Computed values

When a vacancy–La defect pair (v_O–La_Hf) in o-hafnium dioxide (space group Pca21) (charge 0, spin 1/2, on the O site with 3 Hf at a mean 2.10 Å, about C1 symmetry, nucleus: O with 4 Hf at 2.04 to 2.25 Å, 5.47 Å from the atom with the most spin) is calculated with HSE06 (remark: the electron may be partly the host's own), the p-orbital spin population in the atom's PAW sphere is 0.006 electrons.

When a Zn–C defect pair (Zn_Al–C_O) in alpha-aluminium oxide (charge +2, spin 1/2, about C1 symmetry, nucleus: O with 3 Al at 1.79 to 1.91 Å, 2.59 Å from the atom with the most spin) is calculated with HSE06, the p-orbital spin population in the atom's PAW sphere is 0.034 electrons.